Computed values

(100)-oriented ZrAsS surface (space group No. 71), thickness t = 5.4 Å by r2SCAN+SOC (remark: doubtful: it includes the strain energy of another functional's geometry) -> E_surf 1.2 J m⁻²
(001)-oriented NbTl2CsTe4 surface (space group No. 121), thickness t = 9.0 Å by DFT-PBEsol -> E_surf 0.1 J m⁻²